Calculated properties

DFT (r2SCAN) gives a neutral vacancy on the oxygen sublattice in OsNaO3 (Pnma, no. 62) (4c position, (x, y, z) = (0.49, 0.25, 0.58), oxygen-rich environment) a formation energy of the unrelaxed defect of 4.23 eV and a total magnetic moment change ΔM of 0.0 Bohr magnetons.
hybrid DFT (HSE06) gives the (110) surface plane of Co2Sr5N4 (P4/ncc, no. 130) (a half layer of Sr termination above CoN2, from the bulk band edges) an IP of 3.85 eV.
DFT (r2SCAN) predicts that the (120) surface plane of K2In2B2P4O18H2 (P-1, no. 2) (O termination above O and O, from the bulk band edges) has an electron affinity χ of 3.24 eV.
r²SCAN with HSE06 band edges gives Mn on Mg's site in CaMg3SiN4 (I41/a) (site 16f at 0.02 0.09 0.06) a trap level Et − Ev (+3/+2) of 0.38 eV, a trap depth Ec − Et (+3/+2) of 3.33 eV, an acceptor ionization energy (0/-1) of 3.32 eV and a trap depth Ec − Et (0/-1) of 0.38 eV.